Simulation summary

Na$_{3}$InO$_{2}$ in Pmmm, No. 47
functional: MACE-MPA-0 (machine-learned potential)
shear modulus (Hill average): 24.18 GPa
Young's modulus (Hill average): 59.08 GPa
highest zone-centre vibration of the computed cell: 395.2 cm⁻¹
Poisson's ratio (Hill average): 0.221
longitudinal speed of sound in a polycrystal: 4.489 km/s
transverse speed of sound in a polycrystal: 2.686 km/s

wurtzite GaAs in P63mc, +2.4% uniaxial strain along [11-20]
functional: Tersoff (force field)
lowest optical phonon at the zone centre (negative if imaginary): 97.04 cm⁻¹

wurtzite Si$_{0.5}$Ge$_{0.5}$, -1.5% uniaxial strain along [11-20]
functional: GFN1-xTB (tight binding)
lowest optical phonon at the zone centre (negative if imaginary): 61.50 cm⁻¹

NiPtMn in P3m1, No. 156
functional: PET-OMat-S (machine-learned potential)
remark: not the ground state
bulk modulus: 135 GPa

VTi$_{2}$WS$_{8}$ in Cmm2, No. 35, +2.4% biaxial strain in the (001) plane
functional: DFT-LDA
volume: 18.4 Å³/atom

Sn2Ge3SSe4 in Cm
functional: PET-OMat-S (machine-learned potential)
volume: 25.2 Å³/atom

HfTi2Ta3N6 in Pmm2, +0.75% uniaxial strain along [001]
functional: GGA-PBE
density of states within about 0.4 eV of the Fermi level: 0.421 states/eV per atom
energy relative to the unstrained cell: 0.670 meV/atom
uniaxial stress, positive in tension: 2.430 GPa

VTl$_{2}$CsF$_{6}$ in R$\bar{3}$, No. 148
functional: PBE+U
volume: 22.8 Å³/atom